First-principles data

When the CdZn2SeTe2 (100) surface (I-4m2) (t_film = 10.7 Å) is calculated with PBEsol+D3, the VBM depth below vacuum is 5.26 eV.